According to MACE-MPA-0 (machine-learned potential), TiSiO4 (P63mc) (remark: without LO-TO splitting) has a top optical phonon of 1063 cm⁻¹. At the PET-MAD-S 1.6 (machine-learned potential) level, Hf2TiGeC4 (P3m1) shows an energy of formation of -0.17 eV per atom. According to DFT-r2SCAN, NiZnAs (F-43m) has a density of states within about 0.4 eV of the Fermi level of 0.409 states/eV per atom. According to HSE06+BSE, LiZn2AlO4 (I-42m) has a refractive index at 589 nm with excitons of 1.877.